Simulation summary

* bixbyite In<sub>2</sub>O<sub>3</sub>, bromine atom occupying an oxygen lattice site (BrO), net spin 0 μB at charge +3 and 1 μB at charge +2: HISS (remark: a lower electronic state was found; such barriers missed their lab check, and real ones can be far lower) Marcus electron-capture barrier, q = +3 0.03 eV
* diamond-cubic Ge, tin–nitrogen complex (SnGe–NGe), net spin 1 μB at charge 0 and 0 μB at charge -1: HISS (remark: one vibration describes it poorly; such barriers missed their lab check, and real ones can be far lower) Marcus barrier for hole capture in charge state -1 0.01 eV
* rutile SnO<sub>2</sub> (P4<sub>2</sub>/mnm, #136), silicon atom occupying a tin lattice site (SiSn), net spin 1 μB at charge +1 and 0 μB at charge 0: DFT-HSE06 (remark: the carrier changes its orbital on the way; from an extrapolated curve; such barriers missed their lab check, and real ones can be far lower) Marcus electron-capture barrier, q = +1 0.27 eV, classical hole-capture energy barrier from the crossing of the configuration-coordinate curves, initial charge 0 0.10 eV, Marcus barrier for hole capture in charge state 0 0.11 eV
* cubic Y<sub>2</sub>O<sub>3</sub>, oxygen interstitial (O<sub>i</sub>), net spin 1 μB at charge +1 and 0 μB at charge 0: HISS (remark: from an extrapolated curve; such barriers missed their lab check, and real ones can be far lower) Marcus electron-capture barrier, q = +1 1.76 eV
* cuprite Cu<sub>2</sub>O, chlorine atom occupying an oxygen lattice site (ClO), net spin 1 μB at charge 0 and 0 μB at charge -1, in a metastable form at charge 0: DD-r²SCAN (remark: it has rearranged away from the named sites; one charge is never the lowest (negative U); such barriers missed their lab check, and real ones can be far lower) Marcus electron-capture barrier, q = 0 1.73 eV, Marcus barrier for hole capture in charge state -1 0.42 eV
* diamond cubic Si (Fd-3m, #227), chromium–gallium complex (Cr<sub>i</sub>–Ga<sub>Si</sub>), net spin 4 μB at charge +1 and 5 μB at charge 0: DFT-HSE06 (remark: the carrier changes its orbital on the way; such barriers missed their lab check, and real ones can be far lower) Marcus electron-capture barrier, q = +1 2.26 eV, Marcus barrier for hole capture in charge state 0 0.13 eV
* 4H-SiC, fluorine–silicon complex (F<sub>i</sub>–Si<sub>C</sub>), on the quasi-cubic site of C, net spin 0 μB at charge +3 and 1 μB at charge +2: DFT-HSE06 (remark: one charge is never the lowest (negative U); from an extrapolated curve; such barriers missed their lab check, and real ones can be far lower) Marcus electron-capture barrier, q = +3 0.07 eV, Marcus barrier for hole capture in charge state +2 0.03 eV
* monoclinic ZrO<sub>2</sub>, niobium atom occupying a zirconium lattice site (NbZr), net spin 0 μB at charge +1 and 1 μB at charge 0: DFT-r2SCAN (remark: such barriers missed their lab check, and real ones can be far lower) Marcus electron-capture barrier, q = +1 0.01 eV
* alpha-quartz SiO<sub>2</sub>, hydrogen–sulfur complex (H<sub>i</sub>–S<sub>O</sub>), net spin 1 μB at charge +2 and 0 μB at charge +1, in a metastable form at charge +1: DFT-r2SCAN (remark: the same atoms are lower as another defect; the pair isn't bound at some charges; one charge would lose its carrier to a band; from an extrapolated curve; such barriers missed their lab check, and real ones can be far lower) Marcus barrier for hole capture in charge state +1 0.54 eV
* ZnTe (F-43m), Sn on Zn's site, net spin 0 μB at charge +2 and 1 μB at charge +1: DD-r²SCAN (remark: such barriers missed their lab check, and real ones can be far lower) Marcus electron-capture barrier, q = +2 1.43 eV, classical hole-capture energy barrier from the crossing of the configuration-coordinate curves, initial charge +1 0.21 eV, Marcus barrier for hole capture in charge state +1 0.14 eV
* MgO (Fm-3m), Os on Mg's site, net spin 2 μB at charge +2 and 1 μB at charge +1: DFT-r2SCAN (remark: such barriers missed their lab check, and real ones can be far lower) Marcus electron-capture barrier, q = +2 1.71 eV, classical hole-capture energy barrier from the crossing of the configuration-coordinate curves, initial charge +1 0.14 eV, Marcus barrier for hole capture in charge state +1 0.11 eV
* A-La<sub>2</sub>O<sub>3</sub>, bismuth atom occupying a lanthanum lattice site (BiLa), net spin 1 μB at charge +1 and 0 μB at charge 0: HISS (remark: one charge is never the lowest (negative U); the host also self-traps holes; such barriers missed their lab check, and real ones can be far lower) Marcus barrier for hole capture in charge state 0 0.02 eV
* zinc-blende ZnS, lead atom occupying a zinc lattice site (PbZn), net spin 0 μB at charge +2 and 1 μB at charge +1: HISS (remark: such barriers missed their lab check, and real ones can be far lower) Marcus electron-capture barrier, q = +2 2.02 eV, classical hole-capture energy barrier from the crossing of the configuration-coordinate curves, initial charge +1 0.06 eV, Marcus barrier for hole capture in charge state +1 0.04 eV
* cubic Sc<sub>2</sub>O<sub>3</sub> (Ia-3, #206), nitrogen atom occupying an oxygen lattice site (NO), net spin 1 μB at charge +4 and 2 μB at charge +3, in a metastable form at charge +3: DD-r²SCAN (remark: it has rearranged away from the named sites; one charge is never the lowest (negative U); such barriers missed their lab check, and real ones can be far lower) Marcus electron-capture barrier, q = +4 0.58 eV, classical hole-capture energy barrier from the crossing of the configuration-coordinate curves, initial charge +3 1.64 eV, Marcus barrier for hole capture in charge state +3 1.46 eV
* wurtzite GaN, tin–manganese complex (SnGa–MnGa), net spin 3 μB at charge +2 and 4 μB at charge +1: DFT-r2SCAN (remark: the pair isn't bound at some charges; such barriers missed their lab check, and real ones can be far lower) Marcus electron-capture barrier, q = +2 0.85 eV, classical hole-capture energy barrier from the crossing of the configuration-coordinate curves, initial charge +1 0.02 eV, Marcus barrier for hole capture in charge state +1 0.02 eV
* β-Ga<sub>2</sub>O<sub>3</sub> (C2/m, #12), vacancy–fluorine complex (VGa–FO), on the Ga site with 4 O neighbours at a mean 1.84 Å and the O site with 3 Ga neighbours at a mean 1.91 Å, net spin 1 μB at charge -1 and 0 μB at charge -2, in a metastable form at charge -1: HISS (remark: the host also self-traps holes; such barriers missed their lab check, and real ones can be far lower) Marcus barrier for hole capture in charge state -2 0.08 eV
* zinc-blende GaP (F-43m, #216), rhodium atom occupying a gallium lattice site (RhGa), net spin 1 μB at charge +1 and 0 μB at charge 0: DD-r²SCAN (remark: the spin is unsure; a lower electronic state was found; other motions may carry the capture; the carrier changes its orbital on the way; such barriers missed their lab check, and real ones can be far lower) Marcus electron-capture barrier, q = +1 2.15 eV
* cubic C (Fd-3m, #227), magnesium–vacancy pair (VC–MgC), net spin 1 μB at charge +1 and 0 μB at charge 0: HISS (remark: the spin is unsure; may be a broken-symmetry spin state; such barriers missed their lab check, and real ones can be far lower) Marcus barrier for hole capture in charge state 0 0.29 eV
* zinc-blende GaAs (F-43m, #216), palladium atom occupying a gallium lattice site (PdGa), net spin 2 μB at charge +1 and 3 μB at charge 0: DFT-r2SCAN (remark: the spin is unsure; such barriers missed their lab check, and real ones can be far lower) Marcus barrier for hole capture in charge state 0 0.00 eV
* orthorhombic Si<sub>2</sub>N<sub>2</sub>O (Cmc2<sub>1</sub>, #36), boron atom occupying a silicon lattice site (BSi), net spin 2 μB at charge +1 and 1 μB at charge 0: DD-r²SCAN (remark: such barriers missed their lab check, and real ones can be far lower) Marcus barrier for hole capture in charge state 0 0.00 eV
* monoclinic HfO2 (P21/c), Nb on Hf's site next to Si on Hf's site, net spin 0 μB at charge +1 and 1 μB at charge 0: DD-r²SCAN (remark: such barriers missed their lab check, and real ones can be far lower) Marcus electron-capture barrier, q = +1 0.37 eV
* zinc-blende Si<sub>0.5</sub>Ge<sub>0.5</sub>, silver atom occupying a silicon lattice site (AgSi), an ordered alloy, net spin 2 μB at charge -1 and 1 μB at charge -2: DFT-HSE06 (remark: the spin is unsure; such barriers missed their lab check, and real ones can be far lower) Marcus electron-capture barrier, q = -1 0.03 eV, Marcus barrier for hole capture in charge state -2 1.39 eV
* HfZrO4 (Pc), Au on Hf's site, net spin 0 μB at charge -1 and 1 μB at charge -2: DFT-HSE06 (remark: such barriers missed their lab check, and real ones can be far lower) Marcus electron-capture barrier, q = -1 0.35 eV
* tetragonal SrTiO<sub>3</sub>, copper atom occupying a titanium lattice site (CuTi), net spin 2 μB at charge -1 and 1 μB at charge -2: DD-r²SCAN (remark: depends on the cell's size; may include a distortion of the host itself; such barriers missed their lab check, and real ones can be far lower) Marcus electron-capture barrier, q = -1 0.33 eV, classical hole-capture energy barrier from the crossing of the configuration-coordinate curves, initial charge -2 0.13 eV, Marcus barrier for hole capture in charge state -2 0.10 eV